Calculated properties

At the HSE06, on the structure from r2SCAN level, orthorhombic YMnO3 (space group Pnma) shows an optical dielectric constant of 4.88.
At the HSE06 level, brookite (titanium dioxide) shows an optical dielectric constant of 5.61, a frequency of the lowest-lying optic mode at the zone centre of 123 1/cm and a highest optical phonon frequency for q → 0 including the nonanalytic term of 893 1/cm. Experimentally, TiO2 (rutile, P42/mnm) has an electronic permittivity of 7.33 (low temperature).
According to r2SCAN, cubic barium stannate has an optical dielectric constant of 4.35, a frequency of the lowest-lying optic mode at the zone centre of 132 1/cm and a highest optical phonon frequency for q → 0 including the nonanalytic term of 710 1/cm. In experiments on BaSnO3 (Pm-3m), the electronic permittivity is 3.3 (cubic perovskite, single crystal).
At the r2SCAN level, Mg4Nb2O9 (magnesium niobium oxide) (space group #165) shows an optical dielectric constant of 3.80, a frequency of the lowest-lying optic mode at the zone centre of 87 1/cm, a highest optical phonon frequency for q → 0 including the nonanalytic term of 809 1/cm and a mean polar phonon frequency of 311 1/cm.
At the r2SCAN level, Ti3GeO8 (space group C222) shows an optical dielectric constant of 5.42, a frequency of the lowest-lying optic mode at the zone centre of 126 1/cm and a highest optical phonon frequency for q → 0 including the nonanalytic term of 849 1/cm.
According to HSE06, on the structure from r2SCAN, Be15FeO16 (beryllium iron oxide) (space group #8) has an optical dielectric constant of 3.06.
At the r2SCAN level, magnesium chromate (space group #12) shows an optical dielectric constant of 3.38, a frequency of the lowest-lying optic mode at the zone centre of 40 1/cm and a highest optical phonon frequency for q → 0 including the nonanalytic term of 1087 1/cm.
At the r2SCAN level, MgHg2Se2S (space group #36) shows an optical dielectric constant of 7.25.
At the r2SCAN level, Zr3TiO8 (space group I-42m) shows an optical dielectric constant of 5.25, a frequency of the lowest-lying optic mode at the zone centre of 103 1/cm and a highest optical phonon frequency for q → 0 including the nonanalytic term of 799 1/cm.
At the r2SCAN+U level, calcium tungstate (space group #13) shows an optical dielectric constant of 3.87, a frequency of the lowest-lying optic mode at the zone centre of 83 1/cm and a highest optical phonon frequency for q → 0 including the nonanalytic term of 925 1/cm. In the lab, CaWO4 (scheelite, I41/a) shows an electronic permittivity of 3.65 (in the basal plane).
At the r2SCAN level, ordered Zr0.5Ti0.5O2 (space group #18) shows an optical dielectric constant of 5.65, a frequency of the lowest-lying optic mode at the zone centre of 103 1/cm and a highest optical phonon frequency for q → 0 including the nonanalytic term of 806 1/cm.
According to HSE06, InAlO3 (space group C2/m) has an optical dielectric constant of 3.29, a frequency of the lowest-lying optic mode at the zone centre of 83 1/cm and a highest optical phonon frequency for q → 0 including the nonanalytic term of 910 1/cm.
According to r2SCAN, La2Bi4O9 (lanthanum bismuth oxide) (space group #5) has an optical dielectric constant of 5.50, a frequency of the lowest-lying optic mode at the zone centre of 58 1/cm, a highest optical phonon frequency for q → 0 including the nonanalytic term of 601 1/cm and a mean polar phonon frequency of 92 1/cm.
At the HSE06 level, calcite-type GaBO3 (space group R-3c) shows an optical dielectric constant of 3.36, a frequency of the lowest-lying optic mode at the zone centre of 220 1/cm and a highest optical phonon frequency for q → 0 including the nonanalytic term of 1444 1/cm.
According to HSE06, La2Si3O9 (space group P63/m) has an optical dielectric constant of 2.80, a frequency of the lowest-lying optic mode at the zone centre of 29 1/cm and a highest optical phonon frequency for q → 0 including the nonanalytic term of 1112 1/cm.
According to r2SCAN0, Sr6HfO8 (strontium hafnium oxide) (space group #225) has an optical dielectric constant of 3.09, a frequency of the lowest-lying optic mode at the zone centre of 73 1/cm and a highest optical phonon frequency for q → 0 including the nonanalytic term of 604 1/cm.
According to HSE06, beta-aluminum titanate (space group #63) has an optical dielectric constant of 3.63, a frequency of the lowest-lying optic mode at the zone centre of 162 1/cm and a highest optical phonon frequency for q → 0 including the nonanalytic term of 975 1/cm.
At the HSE06, on the structure from r2SCAN level, Dy3CoO6 (dysprosium cobalt oxide) (space group #36) shows an optical dielectric constant of 4.15.